Calculations on gaseous ReO3(OMe)⁻ (doublet, anion of: methoxotrioxorhenium) with ωB97X-D3(BJ) yield a maximum spin population from Hirshfeld analysis on one lone oxygen atom attached to the central rhenium atom of 0.28 and a methoxido ligand spin population from Hirshfeld analysis of 0.07.